Simulation summary

With GW (G0W0 from HSE06), we obtain for BaLaF5 (C2/c) a calculated E_gap of 10.88 eV.